First-principles data

Q: What does PBEsol give for tetragonal Pb2ZrHfO6 (I4/m, No. 87)?
A: The average volume per atom is 13.8 Å^3/atom.